DFT results

We ran r²SCAN on Mn₆SiB₂ (space group Immm) and found that its mean atomic volume is 10.5 Å³ per atom.

When Zr₈C₅ (space group R3̄m) is calculated with r²SCAN, the mean atomic volume is 16.1 Å³ per atom.

We ran r²SCAN on Ti₂NbAu₂B₄ (space group P3̄m1) and found that its mean atomic volume is 11.8 Å³ per atom.

We ran r²SCAN on NaMg₄Ta₉Zn₂B₂₄ (space group P6/mmm) and found that its mean atomic volume is 11.7 Å³ per atom.